| Formula | Case | Method | Remark | ΔI_IR gained per cell (equal-height single line) [km/mol] |
|---|---|---|---|---|
| α-cristobalite SiO2(101) with 4.9 single silanols per nm² | gain peak (mostly the rock of CH3 bonded to C) in the infrared difference spectrum (after less before, reacting groups only, field normal to the surface, 20 cm-1 line width) of the step O-H* + Hf(NEtMe)4 → O-Hf(NEtMe)3* + HNEtMe, 1.6 nm² cell | r²SCAN+rVV10 | not checked against measurements; the product may have lower forms | 220 |
| Si(111), with one H on each top Si atom | gain peak (mostly the Si-H stretch of SiH bonded to three Si; the lower in wavenumber of 2 such) in the infrared difference spectrum (after less before, reacting groups only, field normal to the surface, 20 cm-1 line width) of the step Si-H* + SiMe3(NMe2) → Si-SiMe3* + HNMe2, 1.2 nm² cell | r²SCAN+rVV10 | not checked against measurements; this method's intensities are noisy on Si and Ge, and weak ones by twofold or more; the product may have lower forms | 9.7 |